Calculated properties

At the r2SCAN meta-GGA level, LaAlSe2 (space group Cm) (at 1.5 GPa) shows a volume of 24.5 Å³/atom.

At the optPBE-vdW level, Sc2PSe (space group Pmmn) (+1.5% (001) biaxial strain) shows an electronic density of states near the Fermi level (within about 0.2 eV) of 0.392 states/eV per atom, an energy relative to the unstrained structure of 4.876 meV per atom and an average of the two in-plane principal stresses (tension taken as positive) of 2.609 GPa.

According to HSE06 hybrid DFT, La3CoInS7 (space group P63) (spin-unpolarized) (remark: doubtful: the gap is so narrow that the bands may be crossed or inverted) has a computed energy band gap of 0.11 eV.

At the DFT-LDA level, LaCuAl (space group P-6m2) (lattice fixed to that of LaPdAl) shows an electronic density of states near the Fermi level (within about 0.2 eV) of 1.238 states/eV per atom and an average vF of 2.752 10⁵ m/s.

At the GGA-PBEsol level, GdAgGe (space group P63/mmc) shows an electronic density of states near the Fermi level (within about 0.2 eV) of 0.256 states/eV per atom, a degree of spin polarisation around EF of 28.73 % and a maximum spin magnetic moment on a single atom of 6.801 μB.

At the BLYP level, ZrNiGe (space group Pnma) shows a computed energy band gap of 0.00 eV.

According to MACE-MPA-0 (machine-learned potential), Zr2MnIr2RhAl2 (space group P-4m2) (remark: without LO-TO splitting) has a highest phonon wavenumber at q = 0 (without LO–TO splitting) of 293 cm^-1.

According to HSE06 hybrid DFT, MgLu2B6 (space group P6/mmm) (P6/mmm ordering, 33% unlike pairs) has an electronic density of states near the Fermi level (within about 0.4 eV) of 0.150 states/eV per atom.

At the r2SCAN+D3(BJ) level, C2F6Hg2O6S2 (space group P-1) (at 6 GPa) shows a longest F–X distance (X = first-shell neighbor) of 1.332 Å and a relative change in volume ΔV/V0 of -18.19 %.

According to GGA-PBEsol, MnZnS2 (space group P3m1) (magnetic moments reversed on every other (10-11) plane) has a net magnetization of 0.00 μB/atom.

According to PET-OMat-S (machine-learned potential), Cd5Mg3S7Te (space group Cm) has a min. optical phonon freq. at Γ (imag. as negative) of 37.60 cm^-1.

According to rVV10, CrPdP (space group P-62m) (spins parallel) has a volume of 14.5 Å³/atom.

At the r2SCAN meta-GGA level, Sc2CrCo3 (space group R-3m) shows a ρ of 6.589 g/cc, an average nearest-neighbor distance ⟨dNN⟩ of 2.458 Å, a length of lattice vector a of 5.020 Å, a cell parameter along the c axis of 11.04 Å and a ⟨dNN⟩ (Cr site, 6-fold coordination) of 2.342 Å.

According to GGA-PBEsol, Ti4SiC2N3 (space group R3m) has a ΔEf of -1.21 eV/atom.

According to GGA-PBEsol, Ba3Ga3Si2SbO14 (space group P321) has a ΔEf of -2.56 eV/atom.

At the PET-OMat-S (machine-learned potential) level, SnTiVN4 (space group Cmc21) shows an incompressibility of 179 GPa.

According to MACE-MPA-0 (machine-learned potential), LiGaGeO4 (space group I-4) (remark: without LO-TO splitting) has a highest phonon wavenumber at q = 0 (without LO–TO splitting) of 749 cm^-1.

At the GGA-PBEsol level, Pt2NiAgAl6 (space group P3m1) shows a volume of 15.6 Å³/atom.

At the GGA-PBEsol level, Ca2Sc3S6 (space group C2/m) shows an incompressibility of 67 GPa.

At the r2SCAN-L level, BaRu2SbP (space group I4mm) shows a ΔEf of -0.74 eV/atom.

At the SCAN+rVV10 level, Li2TaO3 (space group C2/m) (atomic ordering with Immm symmetry) (remark: doubtful: it includes the strain energy of another functional's geometry) shows an energy relative to the C2/m ordering of -5.500 meV per atom.

At the PBEsol+DMFT level, TiCoCuNi (space group F-43m) (lattice fixed to that of TiCoCuAl) shows a highest long-lived on-site d-electron moment in the paramagnetic (PM) phase of 0.621 μB, a largest unscreened (instantaneous) d-shell local moment of 1.633 μB and a quasiparticle mass enhancement 1/Z of 1.806.

According to vdW-DF2, Fe7Pd (space group I4/mmm) has a net magnetization of 2.32 μB/atom.

At the r2SCAN meta-GGA level, Nb4Ni3Ir5 (space group Pm) shows a ΔEf of -0.37 eV/atom.

According to r2SCAN+rVV10, HfNbSnS6 (space group R3) has an elastic constant C33 of 34.13 GPa, an elastic constant C44 of 10.56 GPa and a Poisson's ratio (Hill) of 0.227.

At the rev-vdW-DF2 level, LuHI2 (space group P63/mmc) shows a ρ of 7.082 g/cc, an average nearest-neighbor distance ⟨dNN⟩ of 2.659 Å, a length of lattice vector a of 3.896 Å, a cell parameter along the c axis of 15.33 Å and a ⟨dNN⟩ (Lu site, 3-fold coordination) of 2.249 Å.

At the GGA-PBEsol level, Sr2AuAsO6 (space group C2/m) (+0.75% (010) biaxial strain) shows a volume of 13.3 Å³/atom.

According to GGA-PBEsol, HfTaMo2Ge2 (space group P4mm) (remark: without LO-TO splitting) has a highest phonon wavenumber at q = 0 (without LO–TO splitting) of 266 cm^-1.

At the GW (G0W0@r2SCAN) level, Ca2ScAsO6 (space group Fm-3m) shows a computed energy band gap of 6.52 eV.

At the DFT-LDA level, SnGeCSi5 (space group P222) shows an electronic density of states near the Fermi level (within about 0.2 eV) of 0.129 states/eV per atom.

At the r2SCAN meta-GGA level, LiNa2F4 (space group Fd-3m) shows a volume of 12.5 Å³/atom.

According to MACE-MPA-0 (machine-learned potential), Ga7P4As3 (space group R3m) has a Hill-averaged shear modulus GH of 39.83 GPa, an aggregate Young's modulus Y (VRH) of 101.5 GPa, an elastic constant C11 of 133.8 GPa, an elastic constant C12 of 49.25 GPa, an elastic constant C13 of 41.83 GPa and an elastic constant C33 of 142.3 GPa.